Computed values

1. Sr$_{2}$TeI$_{2}$ in C2/m, #12: r2SCAN+D3(BJ) volume per atom 42.2 Å³ per atom
2. Ba$_{2}$PtCuSb$_{2}$ in P$\bar{6}$m2, #187: OFR2 (remark: doubtful) density of states within about 0.4 eV of the Fermi energy 0.374 states/eV per atom
3. Ba$_{8}$Ca in I4/mmm, #139, (1 0 0) slab, 12.8 Å slab: DFT-PBEsol surface energy per unit area 0.44 J/m^2
4. AuBiTe in P2$_{1}$3, #198, (0 0 1) slab, 6.9 Å slab: DFT-r2SCAN ⟨d$_{NN}$⟩ 2.817 Å, geometric slab thickness excluding atomic radii 5.585 Å, shortest nearest-neighbor distance 2.794 Å
5. Ca$_{2}$AgSi$_{3}$ in Fmmm, #69, platinum at the silver position ($\mathrm{Pt_{Ag}}$), 1 of 4 replaced: DFT-HSE06 substitution energy -2.19 eV
6. K4Ta3NbO12 in R-3m: DFT-HSE06 calculated largest eigenvalue gap in the neighborhood of the Fermi level 3.341 eV, calculated HOMO-LUMO gap 3.341 eV
7. Pt$_{5}$Sn in C2/m, #12, (1 0 0) slab, 16.7 Å slab: DFT-PBEsol electron work function 5.18 eV
8. FeRu$_{3}$Zn$_{12}$ in Amm2, #38: PET-OMat-S (machine-learned potential) formation energy -0.10 eV/atom
9. MgCdSSe in P3m1, #156, neutral hydrogen at an interstitial site ($\mathrm{H_{i}}$), pure-element reservoirs, 48-atom supercell: AM05 (remark: doubtful: it includes the strain energy of another functional's geometry) defect formation enthalpy ΔH$_{f}$ 1.95 eV
10. Ba2CaB2S6 in C2/m, (100) surface, 5.0 Å film: DFT-HSE06 surface energy per unit area 0.47 J/m^2
11. CrRu$_{2}$Co in P4/mmm, #123, neutral vacant cobalt site ($\mathrm{Va_{Co}}$), pure-element reservoirs, 32-atom supercell: DFT-PBEsol defect formation enthalpy ΔH$_{f}$ 2.70 eV
12. TaV2Si6 in C222, neutral V vacancy, 36-atom cell, from the pure elements: optB88-vdW (remark: doubtful: it includes the strain energy of another functional's geometry) defect formation enthalpy ΔH$_{f}$ 2.92 eV